| compound | symmetry | functional | remark | heat of formation [eV atom⁻¹] | expt. |
|---|---|---|---|---|---|
| AuCoIn$_{2}$Li$_{4}$ | R3m, no. 160 | r2SCAN+rVV10 | doubtful: it includes the strain energy of another functional's geometry | -0.2 | - |
| TaNb3N4 | P-6m2 | PBE | doubtful: it includes the strain energy of another functional's geometry | -1.1 | - |
| N$_{4}$Nb$_{2}$TaV | R$\bar{3}$m, no. 166 | MACE-MPA-0 (machine-learned potential) | - | -0.9 | - |
| SnZnO2 | P3m1 | r2SCAN | - | -1.2 | - |
| stannite-type Cu$_{2}$GeSe$_{4}$Zn | - | SCAN | doubtful: it includes the strain energy of another functional's geometry | -0.4 | - |
| InS | P-6m2 | PBE+D3(BJ) | - | -0.6 | InS (Pnnm): formation enthalpy = -138.1 kJ/mol (298.15 K) |
| CGeSnTa | Pmm2, no. 25 | PBEsol | - | 0.6 | - |
| AlB7N6P2 | Cm | PBE+D3(BJ) | - | -0.5 | - |